C1 Mn2 W3 in P4132
functional: DFT (r2SCAN)
formation energy: 0.02 eV/atom

FeCo8Ir3B4 in Pm
functional: DFT (r2SCAN)
bulk modulus: 258 GPa

Fe3 O6 Rh1 in Ia-3
functional: r²SCAN+U, by a search for non-collinear orders
net moment with spins free to turn: 0.00 μB per formula unit

Br2 Co1(210) surface in Pnma
functional: r²SCAN+rVV10
surface energy: 0.34 J/m2

CrF3 in I4/mcm
functional: r²SCAN+U
density: 3.45 g/cm³
energy above competing phases: 22 meV/atom
measured: CrF3 (R-3c): density 3.8 g/cm³ (288 to 298 K)

F2 Mn1 in Pbcn
functional: r²SCAN+U with spin-orbit coupling
canting angle: 0.03 °
weak moment per magnetic atom: 0.002 μB

CuMgCoO3 in Cm
functional: r²SCAN+U
density: 5.58 g/cm³
energy above competing phases: 42 meV/atom

Cu3 Ge10 Ni9 Si2 in Pm
functional: r²SCAN+rVV10
shear modulus: 53 GPa
Young's modulus: 139 GPa

N4 Pa3(332) surface in I-43d
functional: DFT (r2SCAN)
surface energy: 1.25 J/m2

Bi1 O5 Ti2 in P21/m
functional: r²SCAN+U+rVV10
formation energy: -2.73 eV/atom

Li2Mn2(SO4)3 in Pbcn, (100) surface
functional: r²SCAN+U
ionization potential: 6.47 eV

Be3 P4 Sb2 in P21/m
functional: r²SCAN+rVV10
calculated least direct gap: 0.47 eV

Fe1 K1 O2(011) surface in Pbca
functional: DFT (r2SCAN)
remark: perhaps lowered by a distortion
surface energy: 0.89 J/m2

Be1 Pt2 Si1 in Pmn21
functional: DFT (r2SCAN)
formation energy: -0.67 eV/atom

Al11 Ni12 Si1(10-10) surface in P-3m1, spin-restricted
functional: DFT (r2SCAN)
surface energy: 2.01 J/m2

Bi6 Po2 Se3 Te4 in C2/m
functional: r²SCAN+D4
calculated band gap: 0.44 eV

Mn2Sc2Se5 in C2/m
functional: r²SCAN+rVV10
largest atomic moment: 4.35 μB
magnetisation: 0.00 T
lead of parallel spins over the best other order: -41 meV per magnetic atom

V3(PO4)2 in Cmce
functional: r²SCAN+U
shear modulus: 85 GPa
Young's modulus: 215 GPa

B1 N2 Ti4 in Cmcm
functional: DFT (r2SCAN)
shear modulus: 147 GPa
Young's modulus: 365 GPa

B3 C4 Y4 in P-1
functional: r²SCAN+rVV10
magnetic moment: 0.00 μB/atom

MgMoF8 in P4/mcc
functional: r²SCAN+rVV10
calculated band gap: 2.38 eV

Y2Fe3Ir in R-3m
functional: DFT (r2SCAN)
volume: 17.1 Å³/atom

V4C in I41/amd
functional: DFT (r2SCAN)
density: 6.08 g/cm³
energy above competing phases: 95 meV/atom
cohesive energy: 5.51 eV/atom
states at Fermi level: 0.51 per eV per atom

Sr2GaSnN3 in P21/c
functional: DFT (r2SCAN)
magnetic moment: 0.00 μB/atom